First-principles data

With r2SCAN+U with the RPA's correction, we obtain for a neutral O vacancy in pyrophanite (MnTiO3) [R-3] an oxygen vacancy energy E_vac with the random-phase approximation (RPA) correction of 5.91 eV.
Calculations on TlCaHfF7 [Cmcm] with HSE yield a calculated band gap of 6.7 eV.
With r2SCAN+rVV10, we obtain for monoclinic silver gold iodide AgAuI4 [C2/c] a V/N of 34 Å3/atom.
Calculations on AgBiBr4 [P2/m] with HSE yield a calculated band gap of 2.4 eV.